Computed values

| crystal | space group | functional | result |
|---|---|---|---|
| Mn$_2$V$_4$O$_9$ | C2/c | r²SCAN+U | saturation magnetisation μ_0M_s 1.20 T; DOS spin polarization at E$_F$ 100 % |
| La$_4$CoGa | C2/c | DFT-r2SCAN | saturation magnetisation μ_0M_s 0.052 T; DOS spin polarization at E$_F$ -14 % |
| K$_8$PuO$_6$ | R$\bar{3}$ | r²SCAN+rVV10 | saturation magnetisation μ_0M_s 0.064 T |
| Rb$_2$CuPu$_3$O$_{12}$ | P$\bar{1}$ | r²SCAN+U | saturation magnetisation μ_0M_s 0.11 T |